Task: estimate the r²SCAN molecular dynamics result for one impact of a neutral 75 eV Ar atom on Si(100)-(2×1) surface with all dimers doubly occupied by F (one per dimer atom) (at normal incidence, aiming point 0.1 Å from the highest-lying atom (F), impact line 0.11 Å from F 1.5 Å higher than the top and 0.60 Å from Si at the top, slab temperature 0 K, depths taken below the host's highest atom, negative above it) (remark: one trajectory, not a mean).
Answer: lattice kinetic energy of the slab at time 0.7 fs 0.00 eV, lattice kinetic energy of the slab at time 4.1 fs 0.00 eV, lattice kinetic energy of the slab at time 7.5 fs 0.03 eV, lattice kinetic energy of the slab at time 11.1 fs 1.61 eV, lattice kinetic energy of the slab at time 14.5 fs 16.18 eV and lattice kinetic energy of the slab at time 16.4 fs 28.74 eV

Q: What does r²SCAN molecular dynamics give for one impact of a neutral 25 eV Ar atom on restructured clean monoclinic HfO2(001) slab (normally incident, aim offset 0.1 Å from the highest Hf atom, line passing O (at the top) at 1.72 Å and Hf (0.9 Å below the top) at 0.10 Å, slab 0 K, depth origin at the host's highest atom, increasing downward, negative above) (remark: one trajectory, not a mean)?
A: The lattice kinetic energy of the slab at time 1.2 fs is 0.00 eV, the lattice kinetic energy of the slab at time 7.1 fs is 0.00 eV, the lattice kinetic energy of the slab at time 13 fs is 0.00 eV, the lattice kinetic energy of the slab at time 18.9 fs is 0.04 eV, the lattice kinetic energy of the slab at time 26.2 fs is 0.63 eV and the lattice kinetic energy of the slab at time 30.2 fs is 3.17 eV.